{"compound": "Zr2NbN3", "space_group": "P-3m1", "system": "(10-10) slab, 8.4 Å thick film", "method": "PBEsol", "remark": "doubtful: it includes the strain energy of another functional's geometry", "specific surface energy [J m-2]": 2.83}